Calculated properties

formula & symmetry & case & functional & remark & result \\
\hline
a single Ru adatom on Ru(0001) with Sn in a quarter of its top layer & - & - & GGA-PBEsol & functionals disagree on its spin; the added element's arrangement is assumed & adatom–Ru bond length (shortest) at the lowest-barrier diffusion transition state 2.21 Å; adatom z coordinate at the saddle point of the easiest hop, with the clean surface's topmost atom at z = 0 1.39 Å; Bader charge at the transition state of the lowest-barrier hop -0.13 e; magnitude of the Hirshfeld atomic spin population N↑ − N↓ of the adatom at the easiest hop's saddle point 0.00 Bohr magnetons \\
monoclinic (P21/c) HfO2 with Ca on 3.12% of the cation sites and compensating vacancies on 1.56% of the O sites & - & clamped to the polar phase's (111) plane at +3% biaxial strain, in its own lowest orientation, one quasi-random Hf31CaO63 cell & GGA-PBEsol & not checked against measurements & mean static dielectric constant at fixed strain 19.3; ε$_⊥$ at constant strain (long axis ≈55°, twofold axis ≈55° to the film normal, normal within the obtuse monoclinic angle) 19.7; one third of the trace of the optical dielectric tensor 5.01; smallest principal component of the clamped static dielectric tensor 15.7; middle principal static relative permittivity at fixed strain 20.3; largest eigenvalue of the static dielectric tensor at fixed strain 21.7 \\
adsorbed P2 on Si-terminated tetragonal WSi$_2$(112) & - & - & rev-vdW-DF2 & this method missed its lab check; the surface itself rearranges & E$_f$ (vs. PH$_3$(g), H$_2$(g)) -1.99 eV \\
SiCl$_3$N(CH$_3$)$_2$ on Si-terminated CoSi$_2$(111) & - & - & detailed balance with unit sticking on rev-vdW-DF2 & this method missed its lab check on binding energies & desorption rate constant at 200 °C, log10(k/s⁻¹) 11.5; desorption rate constant at 300 °C, log10(k/s⁻¹) 12.5; desorption rate constant at 400 °C, log10(k/s⁻¹) 13.2 \\
AlN(10$\bar{1}$0) passivated with one NH$_2$ group on every outermost Al and one H atom on every outermost N & - & band of the rock of NH2 bonded to Al (the higher in wavenumber of 2 such; one mode per cell) at the reacting site after the step N-H* + Hf(NMe2)4 → N-Hf(NMe2)3* + HNMe2, slab model with a cell area of 0.9 nm² & r2SCAN+rVV10 & noisy force constants; the product may have lower forms; less sure, as it couples to atoms that were held & harmonic frequency ω 757 cm-1; harmonic freq. (deuterated, H → D) 575 cm-1 \\
monoclinic ZrO2 & P21/c & Re on Zr's site, with the pure elements as reservoirs & r2SCAN with HSE06 band edges & not checked against measurements & formation energy for E$_F$ in the middle of the band gap 7.27 eV; q minimizing the formation energy E$_f$(q) at E$_F$ = E$_g$/2 above the VBM 1 e \\
InGaZnO$_4$ with an amorphous structure & - & In atom (with a share of the trapped electrons; neighbours O at 2.10, 2.23, 2.25, 2.36 and 2.44 Å; nearest metal In at 2.79 Å; 5.1 Å from the defect) at interstitial H (charge -1; as a hydroxyl; nearest metals Zn at 2.4 Å, Ga at 2.5 Å, Ga at 2.5 Å, In at 2.7 Å and Zn at 3.2 Å) & r2SCAN ΔSCF & not checked against measurements; a learned potential made the glass; metals trap two of the electrons, and in HSE06 such forms are almost never as stable as charge +1; includes a lasting rearrangement of the glass; without the cell's charged background, about 0.2 eV higher per unit of positive charge & In 3d XPS binding energy shift vs. the mean over In atoms in the defect-free film -0.36 eV \\
P_Ni substitutional defect at the Σ7 (321)[$\bar{1}$11] symmetric tilt GB in NiAl (CsCl type) & - & solute concentration at the boundary of 1 atom/0.92 nm² & GGA-PBEsol & not checked against measurements & ΔW$_{sep}$ per solute atom (Rice-Wang), solute at the most stable site of either fracture surface, negative for embrittlement -0.94 eV \\
fluorosilicate glass (SiOF) with 7% F (modelled as Si36F8O68) & - & one Xe atom, at one cell's bottleneck, in a ring of 10 Si and 10 O atoms, centred 1.17 Å from the nearest atom of the undisturbed glass, closest contact Xe to F 2.80 Å, at the transition state & r2SCAN+rVV10 & the glass is a bond-switching model & Bader topological charge of Xe 0.07 e; maximum atomic displacement of the glass 2.32 Å; host strain energy 1.25 eV \\
gaseous IrH(PF3)3⁻ & - & doublet, anion of: hydridotris(trifluorophosphine)iridium & ωB97X-D3(BJ) & - & zero-point energy 1.042 eV \\
HfO$_2$-on-SiO$_2$ dielectric stack on the (001) surface of silicon & - & Si atom (bonded to 1 H at 1.59 Å and 3 Si at 2.33 to 2.34 Å; bonded to the added H; 7.0 Å into the Si from the Si/SiO2 interface at the channel's upper face) at interstitial H (charge +1; 7.8 Å into the Si from the Si/SiO2 interface at the channel's lower face) in a stack & HSE06 & one small model of the interface & net charge on Si from ground-state IAO population analysis 0.22 e \\
amorphous In-Ga oxide (In:Ga = 1:1) & - & O atom (bonded to 1 In and 2 Ga; 2.64 Å from the defect) at an O vacancy holding two H (charge 0; as two H on metals; the missing O was bonded to 1 In and 2 Ga; nearest metals Ga at 1.9 Å, Ga at 2.0 Å, In at 2.2 Å, In at 3.5 Å and Ga at 3.7 Å) & r²SCAN & not checked against measurements; a learned potential made the glass; with the core hole its sign may differ & initial-state O 1s core-level shift (CLS) from the mean O binding energy in the defect-free film -0.01 eV; O 1s BE shift (initial state only, same atom, defective minus pristine) -0.15 eV \\